First-principles data

| formula | space group | theory | V_zz(Mg) [×10²¹ V/m²] | electric field gradient asymmetry η at the magnesium nucleus | absolute value of eQV_zz/h at the magnesium nucleus [MHz] | Mg NQR frequency ν_NQR (highest line) [MHz] | V_zz(P) [×10²¹ V/m²] | electric field gradient asymmetry η at the phosphorus nucleus |
|---|---|---|---|---|---|---|---|---|
| triclinic C₆H₁₂MgO₁₄P₂ | P-1, #2 | r²SCAN+rVV10 | 1.03 | 0.47 | 4.95 | 1.43 | -5.52 | 0.89 |